Computed values

Hf$_{3}$N$_{4}$ (trihafnium tetranitride) in C2/m, monoclinic by DFT-r2SCAN => bulk-to-shear modulus ratio 1.60, speed of longitudinal sound waves 5.97 km/s, transverse elastic wave velocity v$_{t}$ 3.49 km/s, mean sound velocity v$_{m}$ 3.87 km/s, Θ$_{D}$ 488 K, minimum phonon thermal conductivity 1.3 W m-1 K-1
Y4PtAl in F-43m by DFT-r2SCAN => small-sphere absorption in water over the 400–700 nm range 19 μm²/μm³, small-sphere absorption in water over the 700–1350 nm range 5.7 μm²/μm³
CaBiGa$_{2}$O$_{6}$ in R3, rhombohedral by DFT-r2SCAN => hole effective mass in the ab plane 4.8 m_e, effective mass of holes in the c direction 36 m_e
AgAu$_{9}$Sn$_{2}$ in P$\bar{1}$, triclinic by DFT-r2SCAN => EFG tensor eigenvalue V$_{zz}$ for Ag -9.67 ×10²¹ V/m², EFG asymmetry parameter η at the Ag site 0.39, EFG tensor eigenvalue V$_{zz}$ for Sn 13.9 ×10²¹ V/m², EFG asymmetry parameter η at the Sn site 0.92
BaGaSbO$_{5}$ in C2/c, monoclinic by DFT-r2SCAN => cell volume per atom 14.3 Å³ per atom
YRu$_{2}$GaC in Cmcm, orthorhombic by DFT-r2SCAN => cell volume per atom 15.6 Å³ per atom
MoOs$_{3}$ in P6$_{3}$/mmc, hexagonal by DFT-r2SCAN => computed band gap 0.00 eV
CsPuSnTe3 in P21/m by r2SCAN+rVV10 shifted to the HSE06 gap => long-wavelength refractive index 2.75, high-frequency dielectric constant ε$_{∞}$ 7.55, n(589 nm) 3.34, optical birefringence (λ → ∞) 0.513, Δn(589 nm) 1.376, threshold energy for direct absorption of 1 per micrometer 1.58 eV
LaNi$_{4}$P$_{3}$ in P4/mmm, tetragonal by DFT-r2SCAN => ε$_{2}$ at 3 eV excluding the intraband (Drude) term 7.7, ε$_{2}$ at 5 eV excluding the intraband (Drude) term 8.6
Y2NbCo2 in Immm by DFT-r2SCAN => number of electrons in occupied 4d states per Y atom 2.1, barycentre of the filled part of the Y 4d band referenced to the Fermi energy -1.90 eV, number of electrons in occupied 4d states per Nb atom 4.5, barycentre of the filled part of the Nb 4d band referenced to the Fermi energy -1.90 eV, number of electrons in occupied 3d states per Co atom 7.9, barycentre of the filled part of the Co 3d band referenced to the Fermi energy -2.04 eV
SrRhF$_{5}$ in P2$_{1}$/c, monoclinic by DFT-r2SCAN => computed smallest direct band-gap energy E$_{g}$,dir 1.95 eV
In$_{2}$Hf$_{3}$Se$_{6}$ in C2/m, monoclinic by r2SCAN+rVV10 => bare intraband plasma frequency ħω_p 2.95 eV, minimum unscreened plasma energy over polarizations 1.01 eV, energy of the lowest-lying plasmon 1.23 eV, transparency window width above the plasmon energy 0.00 eV, solar absorptance of an opaque sample 64 %, daylight transmittance of a 10 nm film 46 %
ZrNi$_{2}$B$_{2}$ in Cmc2$_{1}$, orthorhombic by DFT-r2SCAN => ε$_{2}$ at 0.5 eV excluding the intraband (Drude) term 79, ε$_{2}$ at 0.75 eV excluding the intraband (Drude) term 44, ε$_{2}$ at 1 eV excluding the intraband (Drude) term 33, ε$_{2}$ at 1.25 eV excluding the intraband (Drude) term 30, ε$_{2}$ at 1.5 eV excluding the intraband (Drude) term 26, ε$_{2}$ at 2 eV excluding the intraband (Drude) term 22
C9H6EuN3O7 in P-1 by r2SCAN+rVV10 => mean Bader basin volume V$_{Bader}$ of Eu 15.1 Å^3, mean Bader basin volume V$_{Bader}$ of C 7.8 Å^3, mean Bader basin volume V$_{Bader}$ of O 16.3 Å^3, mean Bader basin volume V$_{Bader}$ of N 13.9 Å^3, mean Bader basin volume V$_{Bader}$ of H 4.0 Å^3
Zr$_{2}$Ni$_{2}$Sb in P4/mbm, tetragonal by DFT-r2SCAN => DOS(E$_{F}$) (with SOC) 0.41 per eV per atom
LaNiGeSi in Cmcm, orthorhombic by DFT-r2SCAN => number of electrons in occupied 4s states per Ge atom 1.3, barycentre of the filled part of the Ge 4s band referenced to the Fermi energy -8.68 eV, number of electrons in occupied 4p states per Ge atom 2.8, barycentre of the filled part of the Ge 4p band referenced to the Fermi energy -2.92 eV, number of electrons in occupied 3p states per Si atom 2.9, barycentre of the filled part of the Si 3p band referenced to the Fermi energy -3.46 eV
LaNiAuSi$_{2}$ in I$\bar{4}$m2, tetragonal by DFT-r2SCAN => stiffness coefficient c$_{11}$ 199 GPa, stiffness coefficient c$_{12}$ 67.9 GPa, stiffness coefficient c$_{13}$ 97.1 GPa, stiffness coefficient c$_{33}$ 204 GPa, stiffness coefficient c$_{44}$ 76.1 GPa, stiffness coefficient c$_{66}$ 50.4 GPa
CsCeAuSe$_{3}$ in Cmcm, orthorhombic by r2SCAN+rVV10 => minimum Au–Se interatomic distance 2.56 Å, minimum Ce–Se interatomic distance 2.87 Å, minimum Cs–Se interatomic distance 3.58 Å
La$_{8}$RhSb$_{2}$ in C2/m, monoclinic by DFT-r2SCAN => number of electrons in occupied 5s states per Sb atom 1.5, barycentre of the filled part of the Sb 5s band referenced to the Fermi energy -9.35 eV, number of electrons in occupied 5p states per Sb atom 3.6, barycentre of the filled part of the Sb 5p band referenced to the Fermi energy -2.70 eV
RbLiSeO$_{4}$ in P6$_{3}$, hexagonal by DFT-r2SCAN => bulk-to-shear modulus ratio 2.07, speed of longitudinal sound waves 4.08 km/s, transverse elastic wave velocity v$_{t}$ 2.21 km/s, mean sound velocity v$_{m}$ 2.47 km/s, Θ$_{D}$ 288 K, minimum phonon thermal conductivity 0.73 W m-1 K-1
C12H13NO5 in P-1 by r2SCAN+rVV10 => electron DOS mass m$_{de}$ 7.2 m_e, effective density of states in the conduction band at 300 K 4.9e+20 per cm³, energy distance from the lowest conduction band to the next 0.27 eV, valence-band hole effective mass 3.3 m_e, hole density-of-states effective mass 4.7 m_e, effective density of states in the valence band at 300 K 2.6e+20 per cm³
Hf$_{2}$Co$_{5}$B$_{4}$ in Fmmm, orthorhombic by DFT-r2SCAN => magnetic moment per atom 0.00 μB per atom
Na2CdPdCl6 in P1 by r2SCAN+rVV10 shifted to the HSE06 gap => threshold energy for direct absorption of 1 per micrometer 2.81 eV, computed absorption onset relative to the band gap 0.14 eV, threshold energy for direct absorption of 10 per micrometer 2.88 eV, α$_{dir}$(589 nm) 0.00 per μm, ideal solar cell efficiency for a 0.5 μm thick absorber with direct absorption only 5.5 %
Cs$_{2}$SnAs$_{2}$Se$_{9}$ in P2$_{1}$, monoclinic by r2SCAN+rVV10 => EFG tensor eigenvalue V$_{zz}$ for Sn -2.76 ×10²¹ V/m², EFG asymmetry parameter η at the Sn site 0.02